Computed values

Compound, Space group, System, Method, Mean outward shift of the defect site's first shell of neighbours [Å], Largest shift of a host atom [Å]
LiAg₂Cd, Fm3̄m, "neutral silver on the cadmium site, calculated in a cell of 32 atoms", GGA-PBE, -0.032, 0.032